First-principles data

We ran r²SCAN+rVV10 on CsRbNa<sub>2</sub>HfO<sub>4</sub> (No. 46) and found that its theoretical density is 4.89 g/cc, its formation energy ΔE<sub>cp</sub> relative to the most competing phases is 57 meV per atom and its cohesive energy E<sub>c</sub> is 4.71 eV/atom.
We ran r2SCAN meta-GGA on La<sub>2</sub>BC (No. 12) and found that its volume per atom is 24.2 Å³ per atom.
We ran r²SCAN+rVV10 on the (110) surface of Al2SbAs (Pmn21) and found that its specific surface energy is 1.00 J/m^2.
When La6Zn2O6Te2Se3 (Imm2) is calculated with r2SCAN meta-GGA, the calculated electronic band gap is 1.89 eV.
We ran r2SCAN meta-GGA on Sn<sub>5</sub>As<sub>6</sub> (No. 164) and found that its theoretical density is 5.93 g/cc, its formation energy ΔE<sub>cp</sub> relative to the most competing phases is 128 meV per atom, its cohesive energy E<sub>c</sub> is 2.99 eV/atom and its DOS(E<sub>F</sub>) is 0.35 per eV per atom.
When the (0001) surface of Mg<sub>2</sub>AlB<sub>5</sub> (No. 166) is calculated with r2SCAN meta-GGA, the WF is 4.78 eV.
When Al<sub>2</sub>SnO<sub>4</sub> (No. 40) is calculated with r2SCAN meta-GGA, the volume per atom is 14.1 Å³ per atom.
We ran r2SCAN meta-GGA on OsIr3Al5 (I4mm) and found that its theoretical density is 12.25 g/cc, its formation energy ΔE<sub>cp</sub> relative to the most competing phases is 51 meV per atom, its cohesive energy E<sub>c</sub> is 6.13 eV/atom and its DOS(E<sub>F</sub>) is 0.20 per eV per atom.
We ran r2SCAN meta-GGA on CdZn<sub>3</sub>In<sub>4</sub>Ge<sub>4</sub>N<sub>12</sub> (No. 1) and found that its magnetization M is 0.00 Bohr magnetons per atom.
We ran r²SCAN+rVV10 on Mg3Zr2Bi3 (P63/mcm) and found that its magnetization M is 0.00 Bohr magnetons per atom.
When CeTe3O8 (Ia-3) is calculated with r2SCAN meta-GGA, the theoretical density is 5.33 g/cc, the formation energy ΔE<sub>cp</sub> relative to the most competing phases is 27 meV per atom and the cohesive energy E<sub>c</sub> is 4.49 eV/atom.
When La<sub>3</sub>SbS<sub>6</sub> (No. 173) is calculated with r2SCAN meta-GGA, the ΔE<sub>f</sub> is -1.94 eV/atom.